Simulation summary

4H-silicon carbide (P6<sub>3</sub>mc), magnesium–beryllium complex (Mg<sub>Si</sub>–Be<sub>Si</sub>), 4H polytype, charge 0, spin 1, on the hexagonal site of Si and the hexagonal site of Si, about C1 symmetry, nucleus: C with 3 Si at 1.86 to 1.90 Å, 5.52 Å from the atom with the most spin | DD-PBE0 on HSE06 geometries (remark: may be spin-contaminated) | isotropic ¹³C hyperfine coupling a: -12.3 MHz | axial ¹³C hyperfine coupling b (A∥ = a + 2b): -8.48 MHz | net spin on the atom (in its Voronoi cell): -0.179 electrons
cubic diamond (carbon), platinum substitutional, charge -2, spin 1, about C3v symmetry, nucleus: C with 4 C at 1.48 to 1.56 Å and 1 Pt at 2.52 Å, 2.52 Å from the atom with the most spin, mean of 3 alike | r2SCAN on HSE06 geometries (remark: the ground state is unsure; in a test radical the isotropic part was over 25% off the all-electron value) | isotropic ¹³C hyperfine coupling a: 6.49 MHz | axial ¹³C hyperfine coupling b (A∥ = a + 2b): 0.50 MHz